First-principles data

PBE0-D3(BJ) gives gaseous [BiF3]2 a r_min(Bi–F), centre to ligand of 1.992 angstrom, a maximum Bi-F distance between the central atom and its ligands of 2.489 angstrom, an IAO charge on the central Bi of 1.81 e, a q(Bi) of the central atom from Bader analysis of 2.13 e and a d(M···M), M = central atom of 3.606 angstrom.